Simulation summary

When MgW6O12 (R3) is calculated with r2SCAN, the net magnetic moment μ is 0.00 μ_B/atom. When NaIrO2 (R-3m) is calculated with r2SCAN, the net magnetic moment μ is 0.00 μ_B/atom.